First-principles data

Li2PtF6 [P4_2/mnm], H(i)×, calculated in a cell of 36 atoms by DFT-r2SCAN -> calculated largest energy gap near the Fermi level 1.635 eV, calculated occupied-unoccupied gap 0.000 eV
ordered AgInS0.5Te0.5Se [C2] by PET-OMat-S (machine-learned potential) -> speed of sound (shear waves, polycrystal) 1.634 km/s, Debye temperature from elastic constants 177.3 K
Hf2PSe2 [R-3m], two-dimensional crystal, number of layers: 2 by OFR2 -> electronic DOS in a window of about ±0.2 eV centered on the Fermi energy 0.313 states/eV per atom
MgCu3Ga2 [P63/mmc], (10-10) surface, 3.6 Å film by DFT-r2SCAN -> calculated band gap 0.00 eV
ScAgF4 [P2_1/c] by DFT-r2SCAN -> hole effective mass (harmonic mean over directions) 3.068 m0
KIO3 [R3], N substituting for O (site 2 of 4), 1 in 24 by DFT-HSE06 -> calculated occupied-unoccupied gap 2.326 eV, total magnetization of the cell 1 μ_B, maximum spin magnetic moment on a single atom 0.583 μ_B
MgTiAu4 [Cmmm] by OFR2 -> electronic DOS in a window of about ±0.2 eV centered on the Fermi energy 0.371 states/eV per atom
Sc6Rh5Ge [Immm] by DFT-r2SCAN -> formation energy per atom -1.00 eV per atom